CaMgO₂ (0 1 0) (Pmmn)
functional: r2SCAN meta-GGA
E_surf: 0.77 J/m2

L10 FePd (P4/mmm), double counting: fixed, kelvin: 600
functional: r2SCAN+DMFT at 600 K with a fixed double counting
magnetic-ion PDOS normalized to the total DOS at the poorer DMFT gap edge (0 when the gap is absent or determined by a wide band): 0.00 %

Cu₂BeGeS₄ (I4̄2m)
functional: HSE06 hybrid DFT
calculated bandgap energy: 1.51 eV

SrBiO3 (P21/c)
functional: HSE06 hybrid DFT
calculated minimum direct band gap: 2.03 eV